DFT results

1. clean TiN(100) surface, one impact of a neutral 5 eV F atom, incident along the normal, aimed at a point 0.1 Å from the highest Ti atom, on a line that passes 0.10 Å from Ti 0.2 Å below the top and 0.10 Å from N 2.2 Å below the top, slab at 0 K: r2SCAN molecular dynamics (remark: not checked against measurements; the total energy wasn't well conserved; one trajectory, not a mean) kinetic energy of the scattered F 0.68 eV, kinetic energy of reflected fluorine normalised to its impact energy (E/E_0) 13.6 %